First-principles data

Sr3N2 in #12 by PBEsol → formation energy -0.6 eV per atom [measured: Sr3N2 (phase not stated): formation enthalpy = -382.4 kJ/mol, or -0.7927 eV/atom (298 K)]
CoPtCuAl6 in P4mm by MACE-MPA-0 (machine-learned potential) → formation energy -0.4 eV per atom
Fe5GaPb2 in I4/mmm by LDA → formation energy 0.5 eV per atom
C8H5ClAs4 in P-1 by r2SCAN+D3(BJ) → formation energy 0.3 eV per atom
InSc6LaN8 in #12 by PET-OMat-S+D3(BJ) (machine-learned potential) → formation energy -1.6 eV per atom
Pd6FeMg in #123 by PBEsol → formation energy -0.3 eV per atom
CuInGeS3 in #40 by PET-OMat-S (machine-learned potential) → formation energy -0.3 eV per atom
Al2Ta2Ti in #127 by r2SCAN+SOC → formation energy -0.3 eV per atom
CdRuBa2N in #123 by r²SCAN → formation energy -0.4 eV per atom
Al8Ga4PtCoY2 in #139 by PBEsol → formation energy -0.6 eV per atom
Ga5FeOs4 in #123 by PET-OMat-S (machine-learned potential) → formation energy 0.1 eV per atom
PbCdAgCuSe2Te2 in #1 by PBEsol → formation energy -0.2 eV per atom
In3Al2N2P3 in R3m by HSE06 (remark: doubtful: it includes the strain energy of another functional's geometry) → formation energy -0.3 eV per atom
Rh2Ga2Sn in P-3m1 by vdW-DF3-opt1 → formation energy -0.4 eV per atom
Rh2Nb in #139 by AM05 → formation energy -0.2 eV per atom
Sc2FeCo in P4/mmm by PBEsol → formation energy -0.2 eV per atom
CaIrO3-type MgSiO3 by SevenNet-0 (machine-learned potential) → formation energy -2.6 eV per atom [measured: MgSiO3 (enstatite, Pbca): formation enthalpy = -1550 kJ/mol (298 K)]
TaMo2TiSi4 in #25 by BEEF-vdW (remark: doubtful: it includes the strain energy of another functional's geometry) → formation energy -0.3 eV per atom
SnCr3O8 in #3 by r²SCAN → formation energy -2.0 eV per atom
Sn4CuInNi2 in #164 by SevenNet-l3i5 (machine-learned potential) → formation energy -0.1 eV per atom
NiOF3 in #12 by rVV10 → formation energy -1.3 eV per atom
Li8SnGeO8 in Amm2 by r²SCAN → formation energy -2.1 eV per atom
Ga6Ag2AuPd in #3 by PBEsol → formation energy -0.1 eV per atom
GeS2 in #227 by HSE06 (remark: doubtful: it includes the strain energy of another functional's geometry) → formation energy -0.2 eV per atom [measured: GeS2 (phase not stated): formation enthalpy = -125.4 kJ/mol (298 K)]
Zn6La2SiGe in #38 by r²SCAN → formation energy -0.5 eV per atom
SnPb2SiAs4 in #121 by HSE06 (remark: doubtful: it includes the strain energy of another functional's geometry) → formation energy 0.1 eV per atom
pyrochlore-type Sc2Si2O7 by revTPSS (remark: doubtful: it includes the strain energy of another functional's geometry) → formation energy -3.2 eV per atom
Ir4VSi5 in #156 by MACE-MPA-0 (machine-learned potential) → formation energy -0.5 eV per atom
BiNaRb2 in #194 by PET-MAD-S 1.6 (machine-learned potential) → formation energy -0.5 eV per atom
La4PSe3 in #139 by optPBE-vdW (remark: doubtful: it includes the strain energy of another functional's geometry) → formation energy -2.0 eV per atom
GaAl2Zn3Ir6 in #65 by vdW-DF (remark: doubtful: it includes the strain energy of another functional's geometry) → formation energy -0.5 eV per atom
FePtAl2 in P4/mmm by r²SCAN → formation energy -0.6 eV per atom